Calculations on a neutral Si-on-Ti antisite in ZrTiCoSi2 (I-4m2) (25-atom cell) with PBEsol yield a density of states within about 0.4 eV of the Fermi energy of 0.795 states/eV per atom, a DOS spin polarization near EF of 12.80 %, a cell spin magnetic moment of 4.795 Bohr magnetons and a largest local spin magnetic moment μ_spin of 0.729 Bohr magnetons.
Calculations on PtBiTe (P213) with r2SCAN yield a density of states within about 0.4 eV of the Fermi energy of 0.435 states/eV per atom.
Calculations on IrNiSi (P-62m) with r2SCAN yield a density of states within about 0.4 eV of the Fermi energy of 0.507 states/eV per atom.
Calculations on B substituting for Cu (site 3 of 3) in CuO (P63mc) (1 in 18) with AM05 yield a density of states within about 0.4 eV of the Fermi energy of 1.017 states/eV per atom, a DOS spin polarization near EF of -8.78 %, a cell spin magnetic moment of 3.418 Bohr magnetons and a largest local spin magnetic moment μ_spin of 0.242 Bohr magnetons.
Calculations on As_Al⁰ (4-fold site) in Al₃AsN₂ (Imm2) (30-atom cell) with PBE+D3(BJ) yield a density of states within about 0.4 eV of the Fermi energy of 0.109 states/eV per atom.
Calculations on vanadium substituting for molybdenum in tungsten molybdenum carbide WMo₂C₃ (P-6m2) (1 in 8) with r2SCAN yield a density of states within about 0.4 eV of the Fermi energy of 0.247 states/eV per atom.
With PBE, we obtain for Pd_Cu in barium copper arsenide BaCu₂As₂ (I4/mmm) (1 in 10) a density of states within about 0.4 eV of the Fermi energy of 0.422 states/eV per atom.
With PBE, we obtain for Hf_Ti in fcc Ti (1 in 27) a density of states within about 0.4 eV of the Fermi energy of 1.696 states/eV per atom.
Calculations on Lu_Re⁰ in Lu-Re-Ni-Al compound LuReNiAl (F-43m) (32-atom cell) with PBEsol yield a density of states within about 0.4 eV of the Fermi energy of 0.687 states/eV per atom.
Calculations on vanadium substituting for niobium in titanium niobium nitride Ti₂NbN₃ (I4/mmm) (1 in 5) with LDA yield a density of states within about 0.4 eV of the Fermi energy of 0.439 states/eV per atom.
With PBE, we obtain for ordered Zr₀.₅Ti₀.₅N (R-3m) a density of states within about 0.4 eV of the Fermi energy of 0.413 states/eV per atom.
Calculations on V_As⁰ (site 4 of 4) in As₄In₅N (Cm) (30-atom cell) with LDA yield a density of states within about 0.4 eV of the Fermi energy of 0.144 states/eV per atom.
Calculations on W_Mo in niobium molybdenum selenide NbMoSe₄ (P-6m2) (1 in 4) with PBE yield a density of states within about 0.4 eV of the Fermi energy of 0.403 states/eV per atom.
Calculations on In6Al2N7As (Cm) with PBE yield a density of states within about 0.4 eV of the Fermi energy of 0.062 states/eV per atom.
Calculations on the tin antimonide SnSb (Immm) with r2SCAN yield a density of states within about 0.4 eV of the Fermi energy of 0.461 states/eV per atom.
Calculations on V_Ge⁰ (site 2 of 2) in CGe₂Si₃ (P3m1) (24-atom cell) with AM05 yield a density of states within about 0.4 eV of the Fermi energy of 0.246 states/eV per atom.
Calculations on N_O (site 1 of 4) in cadmium tin oxide CdSn₅O₆ (Pmm2) (1 in 12) with rVV10 yield a density of states within about 0.4 eV of the Fermi energy of 0.119 states/eV per atom.
With PBEsol, we obtain for Sb substituting for Ge (site 2 of 4) in Si8CGe7 (Amm2) (14.3% Sb) a density of states within about 0.4 eV of the Fermi energy of 0.150 states/eV per atom.
With rVV10, we obtain for As substituting for Se (next to 1 Hg and 5 Sn) in SnHgSeTe (Pm) (under -1.6% of biaxial strain in the (100) plane ({100} on the underlying tetragonal axes), 12.5% As) a density of states within about 0.4 eV of the Fermi energy of 0.383 states/eV per atom.
With PBE, we obtain for V_Si⁰ in scandium silicide Sc₅Si₃ (P6₃/mcm) (32-atom cell) a density of states within about 0.4 eV of the Fermi energy of 0.767 states/eV per atom.
Calculations on Crᵢ⁰ in monoclinic Cr₅Te₈ (26-atom cell) with LDA yield a density of states within about 0.4 eV of the Fermi energy of 0.488 states/eV per atom, a DOS spin polarization near EF of 39.71 %, a cell spin magnetic moment of 33.32 Bohr magnetons and a largest local spin magnetic moment μ_spin of 3.036 Bohr magnetons.
Calculations on Al₃NSb₂ (P3m1) with revPBE+D3(BJ) (remark: doubtful) yield a density of states within about 0.4 eV of the Fermi energy of 0.235 states/eV per atom.
Calculations on ordered W₀.₅Mo₀.₅ (C2/m) with PBEsol yield a density of states within about 0.4 eV of the Fermi energy of 0.565 states/eV per atom.
With PW91, we obtain for HfTa3C4 (Pm-3m) (remark: doubtful) a density of states within about 0.4 eV of the Fermi energy of 0.316 states/eV per atom.
Calculations on C₃Si₅ (Pm) with LDA yield a density of states within about 0.4 eV of the Fermi energy of 0.134 states/eV per atom.
With PBE, we obtain for C54-Si₂Ti a density of states within about 0.4 eV of the Fermi energy of 0.356 states/eV per atom.
Calculations on Sb_Te (next to 3 Au and 1 In) in gold indium telluride AuInTe₂ (R3m) (1 in 14) with PBEsol (remark: doubtful) yield a density of states within about 0.4 eV of the Fermi energy of 0.208 states/eV per atom.
Calculations on Ge_In (3-fold site) in As₃GaIn₅N₃ (P31m) (20% Ge) with r2SCAN yield a density of states within about 0.4 eV of the Fermi energy of 0.203 states/eV per atom.
With LDA, we obtain for Fe3NiB4 (Pm) a density of states within about 0.4 eV of the Fermi energy of 0.672 states/eV per atom, a DOS spin polarization near EF of -49.35 % and a largest local spin magnetic moment μ_spin of 0.879 Bohr magnetons.
Calculations on the (11-20) facet of cobalt selenide CoSe (P6₃/mmc) (7.1 Å film) with PBEsol yield a density of states within about 0.4 eV of the Fermi energy of 0.769 states/eV per atom.
With SCAN, we obtain for Te substituting for P in BaPtP (P213) (25% Te) a density of states within about 0.4 eV of the Fermi energy of 0.423 states/eV per atom.
With PBEsol, we obtain for Al_Co (site 7 of 7) in Rh-Co-Ag compound Rh₂Co₇Ag₃ (P3m1) (4.76% Al) a density of states within about 0.4 eV of the Fermi energy of 0.979 states/eV per atom, a DOS spin polarization near EF of -48.35 %, a cell spin magnetic moment of 36.23 Bohr magnetons and a largest local spin magnetic moment μ_spin of 1.795 Bohr magnetons.